Calculated properties

| compound | space group | case | theory | bulk resistivity at room temperature [μΩ-cm] |
|---|---|---|---|---|
| TiCo2ZnGe2 | P-3m1 | with the lattice vectors of ScCo2ZnGe2 | DFT-PBEsol | 47 |
| Pd5InSe | P4/mmm | - | DFT-r2SCAN | 32 |